PBEsol ΔSCF on r2SCAN+rVV10 geometries predicts that a surface Co atom (bonded to 9 Co, and to N of the adsorbate; 0.2 Å above the adsorbate-free surface's top heavy atom) beside intact adsorbed 1,2,4-triazole on pristine cobalt (0001) substrate (coverage 1.19 per nm²) (remark: its lab check passed, but had no case like this; about the mean of a spin-split line) has a Co 2p3/2 BE shift from the substrate signal of -0.08 eV.